compound; space group; system; theory; remark; energy difference ΔE with respect to the FM-initialised solution [meV per Mn atom]
Ta2CrMn3; R-3m; 120° magnetic order; AM05; doubtful: it includes the strain energy of another functional's geometry; 7.453
MnZn3Te4; R3m; uud spin arrangement; hybrid DFT (HSE06); doubtful: the k-mesh, or the interpolation on it, may be too coarse; -6.189